First-principles data

reaction Hf(N(CH3)2)(NH3)(Cp)* → Hf(NH3)(Cp)* + N(CH3)2* on Hf/N-terminated HfN(100) by rev-vdW-DF2 => d(Hf–N) at the transition state for the bond being cleaved 3.35 angstrom, ν‡ (magnitude of the imaginary frequency, fixed slab) 161 1/cm, net charge on the adsorbate at the saddle point (Bader partitioning) -0.29 e, ZPE correction to the forward barrier -0.01 eV